First-principles data

perturbation theory (r²SCAN) run on KInSb3P (space group Pnma), temperature: 300, bands: hse06, carriers: electrons, doping: 19 finished: electronic contribution to the dielectric constant as entered in AMSET = 10.4
perturbation theory (r²SCAN) run on corundum-type In2O3, temperature: 900, bands: hse06, carriers: electrons, doping: 19 finished: electronic contribution to the dielectric constant as entered in AMSET = 4.5
perturbation theory (r²SCAN) run on ordered HgAs0.5P1.5 (space group P21), temperature: 600, bands: hse06, carriers: holes, doping: 19 finished: electronic contribution to the dielectric constant as entered in AMSET = 12.3
perturbation theory (r²SCAN) run on AgCu5O3 (space group P-3m1), temperature: 600, bands: hse06, carriers: holes, doping: 19 finished: electronic contribution to the dielectric constant as entered in AMSET = 8.0
perturbation theory (r²SCAN) run on Tl4Si2Te5Se (space group C2) finished: electronic contribution to the dielectric constant as entered in AMSET = 9.1
perturbation theory (r²SCAN) run on Sn2Se3 (space group Pnma), temperature: 600, bands: hse06, carriers: electrons, doping: 19 finished: electronic contribution to the dielectric constant as entered in AMSET = 11.7
perturbation theory (r²SCAN) run on Cu2SiTe3 (space group Pnnm), temperature: 900, bands: hse06, carriers: holes, doping: 19 finished: electronic contribution to the dielectric constant as entered in AMSET = 11.8
perturbation theory (r²SCAN) run on MgTe (space group P63/mmc), temperature: 900, bands: hse06, carriers: electrons, doping: 19 finished: electronic contribution to the dielectric constant as entered in AMSET = 7.7